First-principles data

Crystal & Symmetry & Theory & Result \\
\hline
SrMgZnSn$_{2}$ intermetallic & P4/nmm & DFT-r2SCAN & imaginary part of the interband dielectric function at 0.5 eV 16; imaginary part of the interband dielectric function at 0.75 eV 11; imaginary part of the interband dielectric function at 1 eV 8.9; imaginary part of the interband dielectric function at 1.25 eV 8.7; imaginary part of the interband dielectric function at 1.5 eV 13; imaginary part of the interband dielectric function at 2 eV 19 \\
ZrTiCu2Ge4 & P4mm & DFT-r2SCAN & imaginary part of the interband dielectric function at 0.5 eV 41; imaginary part of the interband dielectric function at 0.75 eV 28; imaginary part of the interband dielectric function at 1 eV 28; imaginary part of the interband dielectric function at 1.25 eV 37; imaginary part of the interband dielectric function at 1.5 eV 32; imaginary part of the interband dielectric function at 2 eV 25 \\
AuTi4S8 & F-43m & DFT-r2SCAN & imaginary part of the interband dielectric function at 0.5 eV 4.9; imaginary part of the interband dielectric function at 0.75 eV 9.1; imaginary part of the interband dielectric function at 1 eV 10; imaginary part of the interband dielectric function at 1.25 eV 12; imaginary part of the interband dielectric function at 1.5 eV 12; imaginary part of the interband dielectric function at 2 eV 9.6 \\
MnAgZn$_{4}$ intermetallic & P4/mmm & DFT-r2SCAN & imaginary part of the interband dielectric function at 0.5 eV 70; imaginary part of the interband dielectric function at 0.75 eV 53; imaginary part of the interband dielectric function at 1 eV 34; imaginary part of the interband dielectric function at 1.25 eV 25; imaginary part of the interband dielectric function at 1.5 eV 23; imaginary part of the interband dielectric function at 2 eV 20 \\
CaLa2Pd2 & P4/mbm & DFT-r2SCAN & imaginary part of the interband dielectric function at 3 eV 8.5; imaginary part of the interband dielectric function at 5 eV 6.8 \\
HoPtIn intermetallic & P$\bar{6}$2m & DFT-r2SCAN & imaginary part of the interband dielectric function at 0.5 eV 36; imaginary part of the interband dielectric function at 0.75 eV 25; imaginary part of the interband dielectric function at 1 eV 23; imaginary part of the interband dielectric function at 1.25 eV 19; imaginary part of the interband dielectric function at 1.5 eV 19; imaginary part of the interband dielectric function at 2 eV 18 \\
Ca2IrGa2 & C2/m & DFT-r2SCAN & imaginary part of the interband dielectric function at 3 eV 9.1; imaginary part of the interband dielectric function at 5 eV 5.1 \\
Hf$_{4}$ZnC$_{2}$ (hafnium zinc carbide) & Cmcm & DFT-r2SCAN & imaginary part of the interband dielectric function at 3 eV 10; imaginary part of the interband dielectric function at 5 eV 7.9 \\
Ca$_{5}$YAu$_{6}$ intermetallic & Immm & DFT-r2SCAN & imaginary part of the interband dielectric function at 3 eV 6.4; imaginary part of the interband dielectric function at 5 eV 5.9 \\
Pd$_{6}$Pt$_{5}$Cu intermetallic & Cmmm & DFT-r2SCAN & imaginary part of the interband dielectric function at 0.5 eV 173; imaginary part of the interband dielectric function at 0.75 eV 83; imaginary part of the interband dielectric function at 1 eV 53; imaginary part of the interband dielectric function at 1.25 eV 40; imaginary part of the interband dielectric function at 1.5 eV 31; imaginary part of the interband dielectric function at 2 eV 19 \\
Sc4RuAl & C2/c & DFT-r2SCAN & imaginary part of the interband dielectric function at 3 eV 13; imaginary part of the interband dielectric function at 5 eV 7.0 \\
La$_{2}$Bi$_{2}$O$_{7}$ (lanthanum bismuth oxide) & Fd$\bar{3}$m & DFT-r2SCAN & imaginary part of the interband dielectric function at 0.5 eV 1.9; imaginary part of the interband dielectric function at 0.75 eV 0.32; imaginary part of the interband dielectric function at 1 eV 0.03; imaginary part of the interband dielectric function at 1.25 eV 0.00; imaginary part of the interband dielectric function at 1.5 eV 0.00; imaginary part of the interband dielectric function at 2 eV 0.00 \\
Ca3PdGa3Sn2 & P-62m & DFT-r2SCAN & imaginary part of the interband dielectric function at 3 eV 12; imaginary part of the interband dielectric function at 5 eV 5.5 \\
ScGa$_{6}$ intermetallic & P4/nbm & DFT-r2SCAN & imaginary part of the interband dielectric function at 3 eV 27; imaginary part of the interband dielectric function at 5 eV 6.0 \\
Pt$_{3}$As$_{2}$ (platinum arsenide) & Ibam & DFT-r2SCAN & imaginary part of the interband dielectric function at 3 eV 16; imaginary part of the interband dielectric function at 5 eV 9.3 \\
CaAu$_{6}$In$_{5}$ intermetallic & C2/m & DFT-r2SCAN & imaginary part of the interband dielectric function at 0.5 eV 144; imaginary part of the interband dielectric function at 0.75 eV 84; imaginary part of the interband dielectric function at 1 eV 52; imaginary part of the interband dielectric function at 1.25 eV 39; imaginary part of the interband dielectric function at 1.5 eV 30; imaginary part of the interband dielectric function at 2 eV 17 \\